First-principles data

Q: What does DD-PBE0 give for a substitutional nitrogen impurity (N_O) in amorphous In-Ga-Zn-O of composition In:Ga:Zn = 2:2:1 (O site, d(Ga–O) = 1.85, 1.86 Å and d(In–O) = 2.25 Å in the defect-free cell) (remark: a learned potential made the glass; not checked against measurements, and a related check on crystals missed; a single hole may be bound too weakly; one site in one model)?
A: The transition level ε(0/+1) measured down from the CBM is 1.07 eV and the transition level ε(0/+1) measured from the VBM is 2.35 eV.

Task: estimate the r2SCAN result for an In atom (neighbours O at 2.05, 2.08, 2.12 and 2.33 Å; nearest metal In at 3.26 Å; 2.1 Å from the defect) with the most spin in its sphere at an O vacancy with one H 3.3 Å away (charge 0; as H on metal; the missing O was bonded to 3 In; the metals nearest to the vacant site are In at 1.6 Å, In at 2.1 Å, In at 2.4 Å, In at 3.1 Å and In at 3.8 Å) in In2O3 in the amorphous state (remark: a learned potential made the glass; this form is never the stable one in HSE06).
Answer: s-projected atomic spin population (PAW sphere) 0.054 electrons, spin-up minus spin-down p occupancy of the atom's PAW sphere 0.057 electrons and d-projected spin population within the atomic PAW sphere 0.008 electrons

Q: What does HSE06 on r2SCAN geometries give for an In atom (bonded to 6 O at 2.07 to 2.55 Å) in indium gallium oxide (amorphous, 1 In per 5 Ga) (pristine structure from quench run 5) (remark: such values missed their lab check, which had only other elements; a learned potential made the glass)?
A: The ¹¹⁵In quadrupole coupling C_Q (eQV_zz/h) is -268 MHz.

Task: estimate the rev-vdW-DF2 result for the reaction Mo(CH2CHCH2)4* + H* → Mo(CH2CHCH2)3* + CH3CHCH2* on Mo(110) precovered with 11.4 H per nm² (1.75 nm² cell) (remark: the barrier may be too high, as the path starts above the reactants' lowest state; an earlier saddle may be higher).
Answer: molybdenum-carbon distance in the activated complex (bond being broken) 3.31 Å, transition-state C–H distance for the bond being formed 1.51 Å, magnitude of the imaginary vibrational wavenumber at the saddle point, slab kept rigid 1054 cm-1, transition-state net Bader charge of the adsorbate -1.31 e and zero-point energy contribution to the forward activation barrier 0.05 eV

Q: What does HSE06 give for Ta on W's site in free-standing monolayer WS2 (2H) under 2% biaxial compression?
A: The ground-state charge for electron chemical potential at midgap is -1 e, the stable charge state, max. is 0.00 e and the smallest stable q (signed) is -1 e.

Task: estimate the r2SCAN result for near-interface C_O plus F in an a-HfO2/a-In2O3 stack (2.3 Å into the a-In2O3 from interface 1) (remark: one site in one model; one charge is only metastable; the glass itself may hold the carrier; includes a wider rearrangement of the stack; an unsure charge correction; its depth differs with its charge; the same calculation in HSE06 missed its lab check).
Answer: trap energy E_T − E_V for the +5/+3 transition, with respect to the a-In2O3 valence band 1.76 eV

Q: What does r2SCAN ΔSCF give for Sc on Mg's site next to interstitial H in MgO (Fm-3m) (charge 0, atom: Mg with 1 H at 1.82 Å and 6 O at 2.08 to 2.28 Å, 1.8 Å from the defect) (remark: such values missed their lab check, which had only other elements; the frozen core may make Mg's shifts 10 to 20% too large)?
A: The Mg 2p core-level shift (CLS) referenced to the ideal bulk crystal is 0.20 eV, the Mg 2p BE shift due to initial-state effects, relative to the perfect lattice is 0.29 eV and the screening contribution to the Mg 2p binding-energy shift with respect to the pristine crystal is -0.09 eV.

Q: What does harmonic transition-state theory on r2SCAN+rVV10//rev-vdW-DF2 give for dissociation of adsorbed SiH2Cl2 into SiHCl2* and H* on Si-terminated NiSi2(111) bearing 1.7 PF3 per nm² (simulation cell of 1.15 nm² in the surface plane) (remark: the same calculation in rev-vdW-DF2 missed its lab check on clean surfaces' barriers)?
A: The log10(reaction probability per collision from the gas) at 300 °C, site blocking by the layer ignored is -4.7.